Computed values

r²SCAN-D4//ωB97X-D3(BJ) gives the gas-phase abstraction WCl5 + GeH3 → WCl4 + GeH3Cl (remark: the same calculation in ωB97M-V missed its lab check on transition metals' reaction enthalpies; strong spin-orbit coupling is left out) a H(products) − H(reactants) at 298 K of -130.2 kJ mol⁻¹.